DFT results

Within HISS, ordered In$_{0.75}$Al$_{0.25}$Sb [#215] is found to have a calculated direct gap E$_g$,dir of 1.097 eV.

Within HSE06, ordered In$_{0.8}$Al$_{0.2}$N [#160] is found to have a calculated direct gap E$_g$,dir of 0.973 eV.

Within GW (G0W0@PBE), half-Heusler TiPtGe [F-43m] (-0.8% biaxial strain in the (001) plane) is found to have a calculated direct gap E$_g$,dir of 2.227 eV.

Within HISS+SOC, SnPb$_3$SeTe$_3$ [#123] ((001) biaxial strain, ε = +1%) is found to have a calculated direct gap E$_g$,dir of 0.410 eV, an E$_{strain}$ of 2.623 meV per atom and a mean in-plane stress (negative in compression) of 1.253 GPa.